{"compound": "tetragonal YLuAgO2", "space_group": "I4mm, no. 107", "method": "MACE-MPA-0 (machine-learned potential)", "lowest q = 0 optical phonon frequency ν_opt (minus sign if imaginary) [cm^-1]": 62.32}